DFT (PBE) run on ZrHfSnBaO6 (space group Fmm2) finished: energy of mixing from BaSnZr2O6 and BaSnHf2O6 in the Pmm2 structure = 0.173 meV/atom